Calculated properties

PBEsol run on tetragonal TaRuCu [I4mm] finished: mean atomic volume = 14.3 A^3/atom
PBEsol run on monoclinic MgPb5SSe5 [P2/m], +3% (001) biaxial strain (remark: without LO-TO splitting) finished: highest phonon wavenumber at q = 0 (without LO–TO splitting) = 197 1/cm
r2SCAN+D3(BJ) run on rhombohedral BaBiO3, uniaxial [0001] strain of -0.8% finished: strain energy Es = 0.434 meV/atom, uniaxial tensile stress (negative in compression) = -1.066 GPa
r2SCAN run on tetragonal ordered In0.4Ga0.6As0.8Sb0.2 [I-4m2] finished: lattice parameter a = 4.187 Å, lattice constant c = 29.84 Å, crystal density = 5.462 g/cm3, average nearest-neighbour interatomic distance = 2.547 Å